We ran DFT-HSE06 on neutral antisite arsenic on the niobium sublattice (As_Nb) in AsNbO₄ (No. 7) (24 atoms/cell) and found that its mean outward shift of the defect site's first shell of neighbours is -0.122 Å and its largest shift of a host atom is 0.270 Å.